DFT results

[DFT (r2SCAN)] MoW3O12 (Pm), -0.8% biaxial strain in the (001) plane: E_strain = 1.659 meV per atom, mean biaxial stress (tension positive) = -2.379 GPa
[DFT (r2SCAN)] O12WY6 (No. 148), (11-20)-plane biaxial strain: -3%: E_strain = 21.11 meV per atom, mean biaxial stress (tension positive) = -8.650 GPa